First-principles data

glassy InGaZnO₄, Ga atom (bonded to 5 O; 3.96 Å from the defect) at an O vacancy (charge 0; the missing O was bonded to 1 In and 3 Zn; nearest metals Zn at 1.6 Å, In at 1.7 Å, Zn at 1.8 Å, Zn at 2.8 Å and Zn at 3.3 Å); HSE06 on r2SCAN geometries (remark: such values missed their lab check; a learned potential made the glass; includes a lasting rearrangement of the glass); NQCC C_Q for Ga-71 3.9 MHz